1. Mg4IrPtIn2 (P-6m2): PET-OMAD-S (machine-learned potential) modulus of rigidity (Hill average) 30.93 GPa, E_Hill 83.11 GPa, elastic modulus C11 153.9 GPa, elastic modulus C12 107.2 GPa, elastic modulus C13 37.78 GPa, elastic modulus C33 140.8 GPa
2. FePtNi (C2): SevenNet-0 (machine-learned potential) modulus of rigidity (Hill average) 37.80 GPa, E_Hill 105.2 GPa, Hill-averaged Poisson ratio 0.392, speed of sound (longitudinal, polycrystalline) 3.990 km s⁻¹, polycrystalline transverse sound velocity 1.681 km s⁻¹, Θ_D (elastic) 241.9 K